First-principles data

Within SevenNet-l3i5 (machine-learned potential), ordered PbGe₀.₅Sn₀.₅ (P3m1, No. 156) is found to have a Hill shear modulus of 5.42 GPa, an E_Hill of 15.58 GPa, a C11 of 46.63 GPa, a C12 of 34.35 GPa, a C13 of 40.34 GPa and a C33 of 73.04 GPa.

Within MACE-MPA-0 (machine-learned potential), NaLiBi2O6 (R3) is found to have a Hill shear modulus of 49.55 GPa, an E_Hill of 125.0 GPa, a C11 of 149.1 GPa, a C12 of 53.03 GPa, a C13 of 58.70 GPa and a C33 of 146.2 GPa.